Calculated properties

With r2SCAN meta-GGA, we obtain for Ti3Ni4Sb4 (space group I-42m, no. 121) a modulus of rigidity of 69 GPa and a Young modulus of 175 GPa.
With r2SCAN+rVV10, we obtain for MgCdGe2As4 (space group I-4, no. 82) a modulus of rigidity of 30 GPa and a Young modulus of 77 GPa.
With r2SCAN+rVV10, we obtain for Li4Ba3Sn8 (space group C2/m, no. 12) a modulus of rigidity of 24 GPa and a Young modulus of 58 GPa.
With r2SCAN meta-GGA, we obtain for Ni2Bi3 (space group C2/m) a modulus of rigidity of 20 GPa and a Young modulus of 55 GPa.
With r2SCAN meta-GGA, we obtain for CoGa2 (space group P4/mmm, no. 123) a modulus of rigidity of 72 GPa.
Calculations on CoGe15Te8Se8 (space group P1, no. 1) with r2SCAN meta-GGA yield a modulus of rigidity of 18 GPa and a Young modulus of 44 GPa.
With r2SCAN meta-GGA, we obtain for Sc16Cu32AgGa15 (space group Im-3m) a modulus of rigidity of 43 GPa and a Young modulus of 115 GPa.
With r2SCAN+rVV10, we obtain for La4AgO7 (space group C2/m, no. 12) a modulus of rigidity of 54 GPa and a Young modulus of 142 GPa.